DFT results

Crystal & Symmetry & Case & Method & Remark & Result \\
\hline
Cu2InGaSe4 & I-42m & electrons & r²SCAN + spin-orbit coupling & The undoped crystal's own electrons and holes change the coefficient by 10 μV/K or more up to 10¹⁸ per cm³ at 600 K and up to 10¹⁹ at 900 K, and the second set's often at heavier doping and lower temperature too. Those values hang on the gap, and on giving electrons and holes the same relaxation time. r2SCAN usually makes a gap too narrow. HSE06 gives these bands a gap of 0.78 eV & highest power factor normalised by the relaxation time at 300 K with a Seebeck coefficient of magnitude no less than 100 microvolts per K 0.63 ×10¹⁰ W/(m K² s); highest power factor normalised by the relaxation time at 600 K with a Seebeck coefficient of magnitude no less than 100 microvolts per K 2.3 ×10¹⁰ W/(m K² s) \\
monoclinic LaY3Sc4O12 & #6 & 300 K & DFT-r2SCAN & - & cubic force at classical thermal amplitudes (% of harmonic) 14; 4ph percentage of the scattering rate of heat-carrying modes 13; 100 × κC/(κP + κC) 20 \\